## fluorinated beta-Ga2O3(010), 11.6 F/nm², ligand transfer F* + AlCl(CH3)2 → CH3* + AlFCl(CH3), which hands CH3 to a top Ga atom (originally bonded to 3 F and 2 O; already with 2 CH3 in place of as many F; already 2.8 Å from its original site), A = 1.37 nm² per surface cell
RPBE//r2SCAN+rVV10 results
remark: not checked against measurements; other bonds change too; the surface is metastable, as it has a lower form
reaction energy (from the separated reactants to the separated products): -0.64 eV

## SiH2I2* → SiHI2* + H* on Si-terminated IrSi(011) (b < a < c) with 19.1 Ir nm⁻² preadsorbed, lateral cell area: 1.57 nm²
r2SCAN+rVV10//rev-vdW-DF2 results
remark: not checked against measurements; it may split as it lands; the surface itself rearranges; an adsorbed state may be short-lived
reaction energy (each species adsorbed separately): -1.98 eV

## reaction MeCpH* → (MeCp)* + H* on Si-terminated ZrSi2(021) (axes c < a < b), MeCpH: 1-methylcyclopentadiene
optB88-vdW//rev-vdW-DF2 results
remark: not checked against measurements
reaction energy (each species adsorbed separately): -0.18 eV

## a-Si:H with C_H = 10 at.% (simulation cell: H12Si108), reaction Si-Si + CH3OH → Si-OCH3 + H-Si of one molecule with one Si-Si bond, at one 2.43 Å bond picked for a low product, with the attacked Si bonded to 4 Si, and the leaving Si to 4 Si at angles of 62°, 91° and 119° to the bond
rev-vdW-DF2 on r2SCAN+rVV10 geometries results
remark: the same calculation in r2SCAN+rVV10 missed its lab check on reaction energies; a learned potential made the glass; some cells of the glass have a lower form
reaction energy (from the free gas and the empty glass, negative if favourable): -1.17 eV